Simulation summary

crystal; symmetry; case; method; remark; result
orthorhombic BaHfS3 (barium hafnium sulfide); Cmcm; -; HSE; -; "theoretical maximum gap around the Fermi energy 1.281 eV; theoretical energy gap between occupied and unoccupied states 1.281 eV"
trigonal BiCdCl6K; P312; (11-20) surface, slab thickness = 6.9 Å; HSE12s; -; EA 3.4 eV
cubic Ir3Ru; Pm-3m; -; r²SCAN+SOC; -; "average DOS within approximately ±0.2 eV of the Fermi level 0.921 states/eV per atom; mean carrier speed at the Fermi energy 6.463 10⁵ m/s"
trigonal PtSc3Si2Zn3; P31m; -; GGA-PBEsol; -; average DOS within approximately ±0.4 eV of the Fermi level 0.407 states/eV per atom
orthorhombic In4LaRu; Pmma; (001) surface, slab thickness = 7.4 Å; HSE; -; E_vac − E_F 3.5 eV
trigonal In2La3Zn; P-3m1; (10-10) surface, slab thickness = 14.1 Å; HSE; doubtful: it includes the strain energy of another functional's geometry; surface energy γ 0.9 J m-2
Li2PdBr6; P-31m; sheet, 2 layers; r²SCAN+D3(BJ); -; E_vac − E_VBM 7.4 eV
orthorhombic AgO7SSeTa; Ama2; -; HSE06+D3; -; theoretical band gap 3.9 eV
MgHgS2; R-3m; (11-20) surface, 7.9 Å film; LDA; doubtful: it includes the strain energy of another functional's geometry; surface energy γ 0.5 J m-2
monoclinic As4Ga2In3Sb; Cm; -; GGA-PBEsol; -; enthalpy of formation -0.2 eV atom⁻¹
orthorhombic Cu2Li3Ni7; Pmm2; -; GGA-PBEsol; -; magnetic moment per atom 0.2 μB/atom
orthorhombic In2Te; Cmcm; (100) surface, slab thickness = 4.3 Å; LDA; doubtful; average DOS within approximately ±0.2 eV of the Fermi level 0.331 states/eV per atom
tetragonal AgAs2Ga3Se2; P-4m2; -; HSE; -; "theoretical maximum gap around the Fermi energy 0.977 eV; theoretical energy gap between occupied and unoccupied states 0.977 eV"
cubic MnTiW2; F-43m; (110) surface, slab thickness = 10.8 Å; r²SCAN; doubtful; surface energy γ 2.6 J m-2
Ca3Hg2As3P; Cm; -; r²SCAN; -; "avg. distance from As to its 6 NNs 2.899 angstrom; avg. distance from P to its 6 NNs 2.854 angstrom"
Fe11Ge5; Pm-3m; neutral Fe vacancy (next to 8 Fe), 32-atom cell, Ge-rich; GGA-PBEsol; -; energy of formation 1.5 eV
LiNbO3-type zinc metastannate; -; -; HSE; -; volume 11 Å³ per atom
hexagonal GeHf2N; P63/mmc; (11-20) surface, slab thickness = 4.8 Å; GGA-PBEsol; -; E_vac − E_F 3.4 eV
tetragonal Co4FeGa3; P4/mmm; Os-on-Fe substitution, 1 of 4 replaced; r²SCAN; -; "lattice constant a 2.866 angstrom; c-axis lattice parameter 11.44 angstrom; ⟨d⟩ from the doped site to its 8 NNs 2.481 angstrom; relative variation of the volume per atom 1.466 %"
monoclinic MoS6V2; C2/m; free-standing 2D crystal, 1L; mBEEF; -; E_vac − E_F 6.0 eV
CsK5H4F2; C2/m; -; PET-MAD-S 1.6 (machine-learned potential); -; volume 22 Å³ per atom
trigonal Br6GeTlY; P312; neutral native Br interstitial, periodic cell with 27 atoms; HSE; -; maximum displacement of a host atom from its unrelaxed position 1.386 angstrom
Ti3Nb3Ge2Si; P-62m; (10-10) surface, 5.9 Å film; HSE12s; -; theoretical band gap 0.0 eV
orthorhombic Cd3Mg2STe4; Imm2; (100) surface, slab thickness = 4.5 Å; HSE; -; EA 3.0 eV